[HISS] BaAl₂Te₄ (No. 125): calculated min. direct gap = 2.595 eV
[LDA] RbScO₂, (110) film, roughly 10 angstroms thick, using the ordered phase's crystallographic axes, outermost rubidium atoms replaced by cesium: calculated min. direct gap = 2.468 eV
[GGA-PBEsol] Ba₂HfO₄ (No. 139): calculated min. direct gap = 3.538 eV
[HSE] In2ZrI6 (R-3), sheet, 3 layers: calculated min. direct gap = 2.003 eV